compound & space group & theory & result & measured \\
\hline
Cu2ZnSiTe4 & Aem2 & DFT (r2SCAN) & ρ 5.704 g/cm³; nearest-neighbor distance averaged over all atoms 2.566 Å; length of lattice vector a 8.470 Å; lattice constant b 8.472 Å; cell parameter along the c axis 11.86 Å & Cu2ZnSiTe4 (tetragonal): density 5.795 g/cm³ (from X-ray cell) \\
Hf3AlAs & No. 63 & DFT (r2SCAN) & ρ 10.15 g/cm³; nearest-neighbor distance averaged over all atoms 2.638 Å; length of lattice vector a 3.552 Å; lattice constant b 12.53 Å; cell parameter along the c axis 9.370 Å; As-site bond length averaged over the 6 nearest neighbours 2.607 Å & - \\
AgScInAl & No. 47 & DFT (r2SCAN) & ρ 6.323 g/cm³; nearest-neighbor distance averaged over all atoms 3.002 Å; length of lattice vector a 4.244 Å; lattice constant b 4.248 Å; cell parameter along the c axis 4.293 Å; Ag-site bond length averaged over the 12 nearest neighbours 3.013 Å & - \\
Ga2AsSb & Aem2 & DFT (r2SCAN) & ρ 5.440 g/cm³; nearest-neighbor distance averaged over all atoms 2.507 Å; length of lattice vector a 8.361 Å; lattice constant b 8.352 Å; cell parameter along the c axis 11.75 Å & - \\